First-principles data

MnHf₄(PO₄)₆ [R3̄, #148]; r2SCAN+U; vibrational Helmholtz energy A_vib at 50 K 90 meV per atom; vibrational Helmholtz energy A_vib at 100 K 89 meV per atom; vibrational Helmholtz energy A_vib at 200 K 80 meV per atom; vibrational Helmholtz energy A_vib at 298 K 65 meV per atom; vibrational Helmholtz energy A_vib at 600 K -13 meV per atom; vibrational Helmholtz energy A_vib at 1000 K -168 meV per atom